Calculated properties

Within r2SCAN+SOC, NbW₂MoSi₈ (space group #65) is found to have an electronic density of states near the Fermi level (within about 0.4 eV) of 0.203 states/eV per atom. Within r2SCAN+SOC, ZnAg3Zr4Bi4 (space group I4mm) is found to have an electronic density of states near the Fermi level (within about 0.4 eV) of 0.727 states/eV per atom.